Calculated properties

According to r2SCAN+SOC, the (010) facet of W2GeSi3 (Cmmm, no. 65) (11.9 Å thick film) (remark: doubtful: it includes the strain energy of another functional's geometry) has a surface energy of 2.26 J m-2.
According to SevenNet-l3i5 (machine-learned potential), Al substituting for Hg (next to 4 Te) in Cd2Hg2SeTe3 (R3m) (1 in 8) has a substitution energy of -0.67 eV.
According to GGA-PBEsol, Ta2WMo2 (C2/m, no. 12) has a minimum interatomic distance of 2.728 Å.
According to GGA-PBEsol, the (100) facet of elemental silver (C2/m, no. 12) (7.3 Å thick film) has a density of states N(E) averaged over approximately E_F ± 0.2 eV of 0.325 states/eV per atom.
According to AM05, ZrMoTe8 (P422, no. 89) has a density of states N(E) averaged over approximately E_F ± 0.2 eV of 0.323 states/eV per atom.
At the r²SCAN level, GeSi4C (P3m1, no. 156) (remark: doubtful: it includes the strain energy of another functional's geometry) shows a formation energy per atom of 0.29 eV per atom.
At the r²SCAN level, HfTaC2 (Cm, no. 8) shows a density of states N(E) averaged over approximately E_F ± 0.4 eV of 0.241 states/eV per atom.
According to PBE+D3(BJ), Al8AsP3Sb4 (R3m, no. 160) (remark: doubtful: it includes the strain energy of another functional's geometry) has an enthalpy of mixing ΔH_mix from the R3m end members Al2AsSb and Al2PSb of 1.154 meV per atom.
According to DFT-LDA, Sn substituting for Sb (site 1 of 2) in GeSb2S4 (R3m) (1 in 8) has a substitution energy of -0.51 eV.
According to PW91, Be2Li (Fd-3m, no. 227) has a density of states N(E) averaged over approximately E_F ± 0.4 eV of 0.248 states/eV per atom.
At the WC level, the (11-20) surface of Al2AsSb (R3m) (14.6 Å film) (remark: doubtful: it includes the strain energy of another functional's geometry) shows a surface energy of 0.62 J m-2.
At the r²SCAN level, Sn5GeN8 (Pm, no. 6) shows a formation energy per atom of 0.18 eV per atom.
At the DFT-LDA level, Bi2GaSbTe6 (Cm, no. 8) shows a density of states N(E) averaged over approximately E_F ± 0.4 eV of 0.354 states/eV per atom.
According to GGA-PBEsol, rutile vanadium dioxide has a net magnetic moment μ of 0.33 μB per atom.
According to DFT-LDA, the (100) surface of AlNbO4 (P21) (14.6 Å film) has an ionisation energy of 7.80 eV.
At the rev-vdW-DF2 level, a neutral selenium-site vacancy (V(Se)) (site 2 of 5) in W3MoSe5Te3 (P3m1, no. 156) (cell size N_atoms = 36) shows a calculated maximum gap around the Fermi energy of 0.303 eV and a calculated highest occupied to lowest unoccupied eigenvalue gap of 0.016 eV.
At the GGA-PBEsol level, the (11-20) surface of CoCuSn2 (P-3m1) (6.0 Å film) shows a mean nearest-neighbor separation of 2.524 Å, a film thickness t from the outermost nuclear positions of 3.876 Å and a minimum interatomic distance of 2.506 Å.
According to HSE06@PBE, a (0001) slab of SrCd2P2 (approximately 15 Å thick, indexed in the unit cell of the ordered structure) has a calculated E_g of 1.38 eV.
According to rVV10, a 2D sheet of matlockite-type bismuthyl bromide (3 layers thick) has an E_vac − E_CBM of 5.20 eV.
At the LAK level, Nb substituting for Mo (15-fold site) in Mo5Si3 (P63/mcm) (1 in 20) shows a density of states N(E) averaged over approximately E_F ± 0.4 eV of 0.757 states/eV per atom.
At the GGA-PBEsol level, the (110) facet of HfTiNbN3 (I4mm, no. 107) (4.4 Å thick film) shows a surface energy of 1.50 J m-2.
At the HSEsol level, a 2D sheet of boron phosphide (P6_3/mmc, no. 194) (3 layers thick) shows an E_vac − E_CBM of 5.00 eV.
According to GGA-PBE, a (10-10) slab of GaAl (approximately 8 Å thick, {211} in cubic notation, with tin replacing the outermost aluminum) has a density of states N(E) averaged over approximately E_F ± 0.2 eV of 0.385 states/eV per atom.
At the GGA-PBEsol level, BeCo2Si (Fm-3m) shows an a of 5.306 Å, a calculated density of 6.888 g cm⁻³, a mean nearest-neighbor separation of 2.298 Å and a minimum interatomic distance of 2.298 Å.
At the GGA-PBE level, Sn2SiGeO8 (Imm2, no. 44) shows a calculated density of 5.987 g cm⁻³, a mean nearest-neighbor separation of 1.876 Å, an average nearest-neighbor distance around Ge (CN = 6) of 1.951 Å and an average nearest-neighbor distance around Si (CN = 6) of 1.859 Å.
At the GGA-PBE level, a neutral magnesium self-interstitial (Mg(i)) in CaMg14Nb (P-6m2, no. 187) (48-atom cell, chemical potentials of the pure elements) (remark: doubtful: it includes the strain energy of another functional's geometry) shows a defect formation energy of 1.61 eV.
At the GGA-PBEsol level, Pd2PtNi3Ge2Si (Pm, no. 6) shows a calculated density of 10.59 g cm⁻³, a mean nearest-neighbor separation of 2.358 Å, an a of 6.232 Å, a b of 3.475 Å, a cell parameter along the c axis of 6.283 Å and a conventional-cell β of 119.2 deg.
At the GGA-PBEsol level, the (010) facet of HfZr2CN2 (Imm2, no. 44) (9.1 Å thick film) shows a density of states N(E) averaged over approximately E_F ± 0.2 eV of 0.219 states/eV per atom.
At the r²SCAN level, Ta2NbWAl12 (Pmmm, no. 47) shows a density of states N(E) averaged over approximately E_F ± 0.4 eV of 0.210 states/eV per atom.
According to HSE06@PBE, the (010) surface of Sn2STe (Cm) (6.4 Å film) (remark: doubtful: the step to a band edge, which was taken from another method's bands, may not hold here) has a calculated direct band gap of 0.606 eV.
According to r2SCAN+rVV10, bismuth on the tellurium site (Bi(Te)) (site 3 of 3) in MoTaSTe3 (P3m1, no. 156) (8.33% Bi substitution) (remark: doubtful) has a density of states N(E) averaged over approximately E_F ± 0.4 eV of 0.520 states/eV per atom.
At the PBE+D3(BJ) level, a 2D sheet of W2MoS3Se3 (Cm, no. 8) (1 layer thick) (remark: doubtful) shows an ionisation energy of 5.27 eV.